Crystal; Symmetry; Case; Method; Remark; Result
(001)-oriented freestanding β-Ga2O3 (C2/m) film 6 cation layers thick; -; indexed on a 12.2 × 3.0 × 5.8 Å cell, 2×1 cell, with 2 HCl taken up on each face per 37 Å² cell; r2SCAN+rVV10; not checked against measurements; "surface energy per unit area (mean of both faces, relative to the crystal and free HCl at 0 K) -0.35 J/m²; energy relative to the bulk β (C2/m) phase and free HCl at 0 K -67.8 meV per cation; integral adsorption energy per HCl, starting from the uncovered film (negative for exothermic uptake) -2.580 eV"
isolated GaN(0001) slab of 3 cation planes built from the P6_3mc wurtzite phase; -; 2×2 cell, with 1 × (N³⁻ added on the positive face and N³⁻ taken off on the negative face) per 35 Å² cell; LDA on r2SCAN+rVV10 geometries; "not checked against measurements; unsure, as the film's gap is nearly or fully closed in r2SCAN+rVV10"; "surface energy per unit area (mean of both faces) 2.81 J/m²; E_rel (ref. bulk WZ, P63mc) 1026.0 meV per cation; ΔE_vac (P+ surface minus P− surface) -0.74 eV"
unsupported 4-cation-layer slab model of the rutile (P42/mnm) TiO2 (110) surface; -; 2×1 cell, with 2 HCl taken up on each face per 38 Å² cell; one-shot HSE06 on r2SCAN+rVV10 orbitals and geometries; not checked against measurements; "surface energy per unit area (mean of both faces, relative to the crystal and free HCl at 0 K) -0.12 J/m²; integral adsorption energy per HCl, starting from the uncovered film (negative for exothermic uptake) -0.702 eV"
cubic NTi; Fm-3m; (331) surface, unreconstructed, vicinal to N-ended (111), lowest-energy edge termination in PBEsol at midway chemical potentials, whose least coordinated atom is N with 3 neighbours, with 0.67 fewer N atoms per period than the crystal and its terraces would have; PBEsol; not checked against measurements; surface energy per unit area (chemical potentials midway between the pure elements' limits) 3.20 J/m²
substrate-free HfO2 film with a thickness of 8 cation layers, cut parallel to the (001) plane of the polar Pca21 crystal; -; polar axis c, with 1 × (F⁻ added on the positive face and O replaced by F on the negative face) per 26 Å² cell; HSE06 on r2SCAN+rVV10 geometries; not checked against measurements; "surface energy per unit area (mean of both faces, relative to the crystal and free HF and H2O at 0 K) 1.08 J/m²; formation energy relative to bulk monoclinic P21/c and gas-phase HF and H2O at 0 K 293.4 meV per cation; energy of the parent bulk crystal relative to the bulk monoclinic (P21/c) phase 72.4 meV per cation; ΔE_vac (P+ surface minus P− surface) -0.67 eV"
free-standing (0001) film of 12 cation layers cut from layered hexagonal (P63/mmc) AlN; -; indexed on a 3.3 × 3.3 × 4.1 Å cell, bare; r2SCAN+rVV10; not checked against measurements; "surface energy per unit area (mean of both faces) 1.18 J/m²; E_rel (ref. bulk WZ, P63mc) 326.5 meV per cation; energy of the crystal that it was cut from relative to the bulk wurtzite (P63mc) phase 211.8 meV per cation; vacuum-level difference ΔE_vac between the two sides (absolute value) 0.00 eV"
slab model of the antipolar orthorhombic Pbca ZrO2 (100) surface (free-standing, 7 cation layers); -; indexed on a 10.1 × 5.3 × 5.1 Å cell, bare; PBEsol on r2SCAN+rVV10 geometries; not checked against measurements; "surface energy per unit area (mean of both faces) 1.83 J/m²; total energy relative to the bulk m-phase (P21/c) 477.3 meV per cation; energy of the parent bulk crystal relative to the bulk monoclinic (P21/c) phase 41.0 meV per cation; vacuum-level difference ΔE_vac between the two sides (absolute value) 0.13 eV"
unsupported 14-cation-layer slab model of the (01-12) surface of α-Al2O3 (corundum, R-3c); -; indexed on a 4.8 × 4.8 × 13.0 Å cell, bare; LDA on r2SCAN+rVV10 geometries; not checked against measurements; "surface energy per unit area (mean of both faces) 2.03 J/m²; energy relative to the bulk α (corundum, R-3c) phase 220.1 meV per cation; vacuum-level difference ΔE_vac between the two sides (absolute value) 0.00 eV"
isolated ZnO(10-10) slab of 6 cation planes built from the P6_3mc wurtzite phase; -; 2×1 cell, with 1 NH3 taken up on each face per 34 Å² cell; LDA on r2SCAN+rVV10 geometries; not checked against measurements; "surface energy per unit area (mean of both faces, relative to the crystal and free NH3 at 0 K) 0.38 J/m²; 0 K formation energy E_form relative to wurtzite bulk (P63mc) and NH3(g) 65.7 meV per cation; integral adsorption energy per NH3, starting from the uncovered film (negative for exothermic uptake) -1.589 eV"
orthorhombic Si2Ti; Fddd; (113) surface, outer planes as cut: Si/Si/Si/Si at depths of 0.0/0.6/0.8/1.4 Å, axes: 4.8 × 8.3 × 8.5 Å; r2SCAN+rVV10//rev-vdW-DF2; not checked against measurements; surface energy per unit area (at mid-range chemical potentials) 2.14 J/m²
orthorhombic Rh2Si; Pnma; (100) surface, outer planes as cut: Rh/Rh/Rh/Si at depths of 0.0/0.3/1.0/1.3 Å, axes: 5.5 × 3.9 × 7.4 Å; optB88-vdW//rev-vdW-DF2; not checked against measurements; surface energy per unit area (at mid-range chemical potentials) 2.51 J/m²
cubic Cu; Fm-3m; (13 11 -1) surface plane, unreconstructed, vicinal to (110); LDA on rescaled PBEsol geometries; not checked against measurements; surface energy per unit area 2.12 J/m²
T-phase (P42/nmc) Hf0.5Zr0.5O2 (101) film with 2 layers of metal ions and vacuum on both sides; -; indexed on a 3.6 × 3.6 × 5.2 Å cell, Hf and Zr in alternate planes, bare; HSE06 on r2SCAN+rVV10 geometries; not checked against measurements; "surface energy per unit area (mean of both faces) 1.12 J/m²; total energy relative to the bulk m-phase (P21/c) 913.0 meV per cation; energy of the parent bulk crystal relative to the bulk monoclinic (P21/c) phase 124.8 meV per cation; vacuum-level difference ΔE_vac between the two sides (absolute value) 0.03 eV"
cubic AlPd; P2_13; (210) surface, outer planes as cut: AlPd/Pd/Al/Al at depths of 0.0/0.2/0.3/0.4 Å; rev-vdW-DF2; not checked against measurements; surface energy per unit area 1.70 J/m²
unsupported 5-cation-layer slab model of the rutile (P42/mnm) SnO2 (001) surface; -; bare; r2SCAN on r2SCAN+rVV10 geometries; not checked against measurements; "surface energy per unit area (mean of both faces) 2.21 J/m²; relative energy with respect to the bulk rutile phase (P42/mnm) 1244.1 meV per cation; vacuum-level difference ΔE_vac between the two sides (absolute value) 0.00 eV"
cubic Mo; Im-3m; (3 2 -1) surface plane, unreconstructed, vicinal to (110); RPBE on rescaled PBEsol geometries; not checked against measurements; surface energy per unit area 2.82 J/m²
orthorhombic RhSi; Pnma; (102) surface, outer planes as cut: Si/Rh/Si/RhSi at depths of 0.0/0.3/0.4/0.8 Å, axes: 5.6 × 3.1 × 6.4 Å; optB88-vdW//rev-vdW-DF2; not checked against measurements; surface energy per unit area (at mid-range chemical potentials) 2.05 J/m²
hexagonal NbSi2; P6_422; (10-12) surface, outer planes as cut: NbSi/Si/Si/Si at depths of 0.0/0.4/0.8/0.9 Å; optB88-vdW//rev-vdW-DF2; "not checked against measurements; the surface reconstructs far from this termination"; surface energy per unit area (at mid-range chemical potentials) 2.31 J/m²
orthorhombic ScSi; Cmcm; (111) surface, outer planes as cut: Si/Si/Sc/Sc at depths of 0.0/1.7/1.9/2.5 Å, axes: 4.0 × 9.9 × 3.7 Å; optB88-vdW//rev-vdW-DF2; not checked against measurements; surface energy per unit area (at mid-range chemical potentials) 2.24 J/m²
cubic W; Im-3m; (3 3 -2) surface plane, unreconstructed, vicinal to (110); r2SCAN+rVV10 on rescaled PBEsol geometries; not checked against measurements; surface energy per unit area 4.23 J/m²
NiSi2; -; (221) surface, fluorite structure, unreconstructed, terrace ending in a whole Si-Ni-Si layer, vicinal to (111), third lowest-energy edge termination in PBEsol at midway chemical potentials, whose least coordinated atom is Si with 4 neighbours, with 1 more Si atom per period than the crystal and its terraces would have; PBEsol; not checked against measurements; surface energy per unit area (chemical potentials midway between the pure elements' limits) 1.54 J/m²
a free-standing (100) film of 5 cation layers cut from rutile (P42/mnm) GeO2; -; bare; LDA on r2SCAN+rVV10 geometries; not checked against measurements; "surface energy per unit area (mean of both faces) 1.37 J/m²; relative energy with respect to the bulk rutile phase (P42/mnm) 433.0 meV per cation; vacuum-level difference ΔE_vac between the two sides (absolute value) 0.00 eV"
cubic Ag; Fm-3m; (7 7 -1) surface plane, unreconstructed, vicinal to (110); LDA on rescaled PBEsol geometries; not checked against measurements; surface energy per unit area 1.35 J/m²
cubic Mo3Si; Pm-3n; (210) surface, outer planes as cut: Si/Mo/Mo4Si/Mo at depths of 0.0/0.5/1.1/1.6 Å; rev-vdW-DF2; not checked against measurements; "surface energy per unit area (at mid-range chemical potentials) 2.76 J/m²; surface energy per unit area (Si-poor limit) 2.80 J/m²; surface energy per unit area (Si-rich limit) 2.73 J/m²"